Computed values

compound & symmetry & case & method & remark & result \\
\hline
(V_N + 2H) defect near the interface of Al$_{2}$O$_{3}$ with the GaN(0001) substrate & - & 6.2 Å inside GaN from interface 2, Al$_{2}$O$_{3}$/GaN on the (000$\bar{1}$) N face & HSE06 & one site in one model & net spin magnetic moment in charge state 0 1 μB; largest atomic Hirshfeld spin population, on Ga, charge state 0 0.17 μB \\
wurtzite gallium nitride & - & Be interstitial complexed with Mn on the Ga site ($\mathrm{Be_{i}}$–$\mathrm{Mn_{Ga}}$), charge +1, spin 5/2, about Cs symmetry, nucleus: Ga with 4 N at 1.88 to 2.03 Å and 1 Be at 2.27 Å, 3.6 Å from the atom with the most spin, mean of 2 alike & r2SCAN on HSE06 geometries & - & C$_{Q}$(⁶⁹Ga) 37.5 MHz; Voronoi atomic spin population ρ 0.008 electrons \\
SiH$_{4}$* + F* → SiH$_{3}$* + HF* over Rh(111) at an F precoverage of 11.9 per nm² & - & supercell area of 1.01 nm² & harmonic transition-state theory on rev-vdW-DF2 & this method missed its lab check on clean surfaces' barriers; an adsorbed state may be short-lived; a lower path, on which other bonds change too, may exist & common logarithm of the rate constant of the back reaction in s⁻¹ per site, at 300 °C and unit coverages -9.2 \\
Ge dangling bond backed by two Si and one Ge near the interface of SiO$_{2}$ on relaxed Si$_{0.75}$Ge$_{0.25}$(001) & - & 0.9 Å into the Si0.75Ge0.25 from interface 1, total charge 0, reaction: Ge-H → bare Ge + H in a nearby bond & r²SCAN & one path at one site in one model; the same calculation in HSE06 missed its lab check & E$_{a}$ (forward) 2.12 eV \\
amorphous 1:4:1 indium-gallium-zinc oxide & - & Ga atom (bonded to 4 O; 3.20 Å from the defect) at interstitial H (charge -1; as a hydroxyl; nearest metals Ga at 2.3 Å, Ga at 2.4 Å, Ga at 2.6 Å, Ga at 2.7 Å and Ga at 2.8 Å) & HSE06 on r2SCAN geometries & such values missed their lab check; a learned potential made the glass; metals trap two of the electrons, and in HSE06 such forms are almost never as stable as charge +1; includes a lasting rearrangement of the glass & nuclear quadrupole coupling constant C_Q of ⁷¹Ga 21.1 MHz \\
hydroxylated β-Ga2O3(010), with 5.8 terminal OH and 5.8 bridging OH per nm² & - & reaction OH* + tBuOH → OtBu* + H2O (surface group's replacement), 1.37 nm² cell & rev-vdW-DF2//r2SCAN+rVV10 & not checked against measurements; the barrier may be largely the molecule's release from another site & forward reaction barrier from the adsorbed state 0.82 eV; transition-state energy relative to the separated reactants -0.06 eV; reverse activation energy from the adsorbed products 0.71 eV; overall kinetic barrier for reaction and desorption (largest cumulative climb between any state and a later one) 0.82 eV \\
bare Ru(0001) & - & band of the C-H stretch of CH bonded to two C and Ru (the lower in wavenumber of 2 such; 4 modes per cell) at the reacting site after the step RuCp2 → Ru(C5H5)* + C5H5*, 1.0 nm² cell & r2SCAN+rVV10 & such values missed their lab check in r2SCAN+rVV10; the product may have lower forms & mean harmonic wavenumber weighted by IR intensity 3159 cm-1; anharmonic vibrational frequency in the Morse approximation 3028 cm-1; harmonic frequency of the deuterated isotopologue (D replacing H) 2338 cm-1 \\
a-In-Ga-O (cation ratio In:Ga = 1:2) & - & Ga atom (bonded to 5 O; 3.34 Å from the defect) at interstitial H (charge -1; as a hydroxyl; nearest metals Ga at 2.4 Å, Ga at 2.5 Å, Ga at 2.7 Å, Ga at 2.8 Å and In at 3.2 Å) & r²SCAN & not checked against measurements; a learned potential made the glass; it may ionize in a larger cell; metals trap two of the electrons, and in HSE06 such forms are almost never as stable as charge +1; without the cell's charged background, about 0.2 eV higher per unit of positive charge; with the core hole its sign may differ & initial-state Ga 1s core-level binding energy shift relative to the Ga average in the defect-free film 0.18 eV; defect-induced initial-state shift in the Ga 1s binding energy of the same atom -0.01 eV \\
Ga/La co-substituted wurtzite AlN with cation-site fractions of 4.17% Ga and 4.17% La & - & unstressed, one Al$_{44}$Ga$_{2}$La$_{2}$N$_{48}$ SQS, +P to −P along the lowest unconstrained path located, 48 f.u. switched & r2SCAN+rVV10 & not checked against measurements & polarization switching barrier 82.4 meV per formula unit \\
α-quartz SiO2 & P3221 & Sn on Si's site next to interstitial Na, in its lowest form at each charge & DD-r2SCAN & depends on the cell's size; not checked against measurements & relaxation volume in charge state 0 42.7 Å3 \\
2×1-reconstructed clean Ge(001) & - & neutral N atom on Ge's site, 1.28 nm² supercell & rev-vdW-DF2//r2SCAN+rVV10 & r2SCAN+rVV10 missed its lab check; includes a rearrangement of the surface & segregation energy from the ninth to the third atomic layer (between the dimer rows), negative if favourable 0.19 eV \\
amorphous 2:1:3 indium-gallium-zinc oxide & - & O atom (bonded to 1 In and 3 Zn; 2.93 Å from the defect) at an O vacancy with one H 2.6 Å away (charge -1; as H on metal; the missing O was bonded to 3 In and 1 Zn; the metals nearest to the vacant site are In at 1.8 Å, Zn at 2.3 Å, In at 2.3 Å, In at 2.6 Å and Zn at 2.8 Å) & HSE06 on r2SCAN geometries & such values missed their lab check; a learned potential made the glass; it may ionize in a larger cell; metals trap two of the electrons, and in HSE06 such forms are almost never as stable as charge +1; the sign means little, as η is near 1 & NQCC C_Q for ¹⁷O 2.44 MHz \\